First-principles data

formula  case  method  remark  core-level In 3d5/2 binding-energy shift (relative to the substrate's own line) [eV]  initial-state part of the In 3d5/2 shift (relative to the substrate's own line) [eV]  final-state (screening) part of the In 3d5/2 shift (relative to the substrate's own line) [eV]
bare bixbyite In2O3(111)  surface In atom (bonded to 5 O, and to N of the adsorbate; 1.2 Å below the adsorbate-free surface's top heavy atom) beside intact adsorbed SiMe3(NMe2), coverage 0.56 per nm²  r2SCAN ΔSCF on r2SCAN+rVV10 geometries  its lab check passed, but had no case like this  0.14  0.13  0.01